Computed values

wurtzite-structure GaN with 8.33% of its cation sites occupied by Nd, σ = 0, single SQS configuration, Ga44Nd4N48 | LDA (remark: not checked against measurements) | unit-cell dimension a: 3.217 Å | c-axis lattice parameter: 5.196 Å
F on O's site in amorphous In-Ga oxide (In:Ga = 1:2), at an O site originally bonded to Ga at 1.94 Å, Ga at 1.97 Å, In at 2.19 Å | HSE06 (remark: a learned potential made the glass; not checked against measurements; one site in one model; includes a lasting rearrangement of the glass) | transition level ε(+/−) measured down from the CBM: -0.94 eV
C interstitial at the asymmetric Σ75 (3 -4 0)/(2 -11 10) grain boundary in bcc Mo (52.2°), ML-potential energy ranking 57 of 140 (1 = lowest energy), solute loading 0.67 atoms per nm² | r2SCAN (remark: not checked against measurements) | segregation energy, E_seg = E(segregated) − E(most stable site in bulk Mo): -1.15 eV
H-covered Si(001)-2×1 with rebonded SB steps, reaction Si3H8(g) + H* → Si2H5* + SiH4(g) (exchange with a surface group; the molecule's Si atom gives one of its own H atoms to the leaving group, and takes the surface's) at a surface Si atom that is rebonded to a step, 4.73 nm² cell | transition-state theory on RPBE//r²SCAN+rVV10 (remark: not checked against measurements) | log10 r (r in s⁻¹ per free site), from the gas phase at 1 Torr and 400 °C: -14.7 | log10 r (r in s⁻¹ per free site), from the gas phase at 1 Torr and 600 °C: -10.9 | log10 r (r in s⁻¹ per free site), from the gas phase at 1 Torr and 800 °C: -8.5 | log10 r (r in s⁻¹ per free site), from the gas phase at 1 Torr and 1000 °C: -6.9
Ge-doped antipolar orthorhombic Pbca ZrO2 with 6.25% of the cation sites occupied by Ge, epitaxially strained to the (111) plane of the polar phase at +2% biaxial strain, in its own lowest-energy orientation, single Zr30Ge2O64 SQS | PBEsol (remark: not checked against measurements; the polar phase is strongly distorted) | relative energy (polar Pca2_1 film = 0): 39.2 meV per formula unit
α-cristobalite SiO2(101) with an F coverage of 4.9 nm⁻², ligand transfer F* + SiCl4 → Cl* + SiFCl3, which hands Cl to a top Si atom (originally bonded to 3 O and 1 F), 1.63 nm² supercell | ωB97M-V//r²SCAN+rVV10 with a CCSD(T) cluster correction (remark: not checked against measurements) | binding energy of the reactant on the surface before reaction (negative if bound): -0.37 eV | reaction energy from the separated reactants to the separated products: 0.00 eV | ΔE from separated reactants to adsorbed products, prior to desorption: -0.39 eV | E_des of the gaseous product: 0.39 eV
gas-phase reaction Hf(N(CH3)2)4 + Si(NH2)4 → Hf(NHSi(NH2)3)(N(CH3)2)3 + HN(CH3)2, second reactant: a molecular model of an amino group; surface modeled: silicon nitride | ωB97X-D3(BJ) | new H–N bond length in the second product: 1.01 Å | MBO of the newly formed H–N bond in product 2: 0.98
dissociation of aqueous [Pd(C3H4N2)(H2O)3]²⁺ into [Pd(C3H4N2)(OH)(H2O)2]⁺ and H⁺, ligand, in any protonation state: pyrazole | ωB97M-V/C-PCM//B3LYP-D4 with no outer waters and a literature proton hydration energy (remark: the same calculation in ωB97M-V/SMD missed its lab check) | −log Ka at 25 °C: -6.2